Computed values

Within DFT-r2SCAN, TaCoNi4 (space group F-43m) is found to have a unscreened plasma energy of free electrons of 2.68 eV, a lowest plasmon of 9.73 eV, a plasmonic quality −ε1/ε2 at 633 nm of 0.28, a sunlight absorbed by an opaque piece of 35 %, a daylight through a 10 nm film of 22 % and a mean interband ε2 from 800 to 2500 nm of 70. Within r²SCAN shifted to the HSE06 gap, ZnTiSb2O6 (space group P1) is found to have an onset of direct absorption at 1 per μm of 4.04 eV, a computed onset above band gap of 0.23 eV, an onset of direct absorption at 10 per μm of 4.27 eV, a direct absorption at 589 nm of 0.00 per μm and an efficiency of an ideal solar cell 0.5 μm thick by direct absorption of 0.0 %.